Computed values

Mn(0001) surface [P63/mmc], 4.0 Å slab | DFT-LDA | density of states within about 0.2 eV of the Fermi level: 1.289 states/eV per atom
full-Heusler FeCo2Ge | mBEEF (remark: doubtful) | spin polarisation near the Fermi level: -3.92 %
L12 TiPt3, scandium-on-platinum substitution (Sc_Pt), with 16.7% scandium | HSE12s | density of states within about 0.4 eV of the Fermi level: 0.639 states/eV per atom
CaGa2Sn [Pnma], bismuth-on-tin substitution (Bi_Sn), substituted fraction x = 1/8 | HSE06 hybrid DFT (remark: doubtful) | density of states within about 0.4 eV of the Fermi level: 0.225 states/eV per atom
Pt6Cu8SnPb [P-1] | SevenNet-l3i5 (machine-learned potential) | volume: 14.7 Å³/atom
AlGeO3 [P-31m] | HSE06 hybrid DFT | shear modulus (Hill average): 78.87 GPa | Young's modulus (Hill average): 200.5 GPa | elastic constant C11: 336.1 GPa | elastic constant C12: 92.03 GPa | elastic constant C13: 68.54 GPa | elastic constant C33: 216.8 GPa
Y3PtZn3Si2(10-10) surface [P-62m], 17.6 Å slab | HSE06 hybrid DFT | density of states within about 0.2 eV of the Fermi level: 0.303 states/eV per atom
Cd5Hg2ZnS8 [P1], neutral Hg-on-Cd antisite (site 3 of 5), 32-atom cell | GAM | calculated widest gap near the Fermi level: 1.093 eV | calculated gap between filled and empty levels: 1.093 eV
C54 TiSi2 [Fddd], Lu substituting for Ti, 1 in 12 | r2SCAN meta-GGA | substitution energy: 1.50 eV
LaBi2Sb2 [Cmcm], (100) surface, 4.5 Å film | HSE06 hybrid DFT | density of states within about 0.2 eV of the Fermi level: 0.223 states/eV per atom
TiSb3P [Pm] | HSE06 hybrid DFT | formation energy: -0.09 eV/atom
Ti5In [Amm2] | vdW-DF | calculated band gap: 0.00 eV
Y5Ag2In [I4/mcm], mercury-on-indium substitution (Hg_In), substituted fraction x = 1/4 | DFT-LDA (remark: doubtful: it includes the strain energy of another functional's geometry) | substitution energy: 0.02 eV
Pt2Pd5 [C2/m], neutral platinum vacancy defect (Vac_Pt), supercell size: 28 atoms | r²SCAN+SOC | density of states within about 0.4 eV of the Fermi level: 1.516 states/eV per atom
Al2Te5 [C2/m], two-dimensional (2D) nanosheet, thickness of 3 layers | r²SCAN+D4 | ionization energy: 4.99 eV
NaLiH2S2 [C2], I substituting for S, 1 in 8 | PBEsol+D3 (remark: doubtful: it includes the strain energy of another functional's geometry) | substitution energy: 1.52 eV
MnGa2O4(110) surface [C2/m], 11.5 Å slab | HSE06 hybrid DFT (remark: not the ground state) | calculated band gap: 2.28 eV
ordered SrSi0.5Ge0.5H6 [R-3m] | SCAN | hole mass (harmonic mean over directions): 0.763 m_e
Hf3Zr3AuSb2 [P-62m] | r2SCAN meta-GGA | lattice constant a: 7.746 Å | lattice constant c: 3.786 Å | density: 10.55 g/cm³ | mean distance to the nearest neighbour: 2.869 Å | shortest distance between two atoms: 2.717 Å
Pd5Ag2(100) surface [C2/c], 12.3 Å slab | HISS | density of states within about 0.2 eV of the Fermi level: 0.646 states/eV per atom
Hf5TiC6 [P4/mmm] | DFT (PBEsol) | density of states within about 0.4 eV of the Fermi level: 0.151 states/eV per atom
PdPb2, (100)-oriented film, thickness ≈ 14 Å, In substituted for the outermost Pb | HSE06 hybrid DFT | density of states within about 0.2 eV of the Fermi level: 0.468 states/eV per atom
ordered KCaP0.5As0.5 [P4mm] | DD-r²SCANH | calculated widest gap near the Fermi level: 2.930 eV | calculated gap between filled and empty levels: 2.930 eV
La4PdAg3 [P4/mmm], cadmium-on-palladium substitution (Cd_Pd), substituted fraction x = 1/4 | r2SCAN meta-GGA | density of states within about 0.4 eV of the Fermi level: 0.882 states/eV per atom